Task: estimate the r²SCAN result for Ca2Rh3Si5 in C2/c.
Answer: theoretical density 5.35 g/cc, E_compound − E_competing phases 7 meV/atom, energy of cohesion 5.23 eV atom⁻¹ and total density of states (TDOS) at EF 0.28 per eV per atom